First-principles data

According to MACE-MPA-0 (machine-learned potential), CoAl (R-3m) (+1% biaxial strain in the (0001) plane) has a total energy per atom referenced to zero strain of 2.142 meV/atom and a mean in-plane stress (negative in compression) of 2.732 GPa.
According to PBE+D3(BJ), Zn3SeTe2 (P3m1) has a stiffness matrix element C13 of 31.16 GPa, a stiffness matrix element C33 of 96.37 GPa and a stiffness matrix element C44 of 20.73 GPa.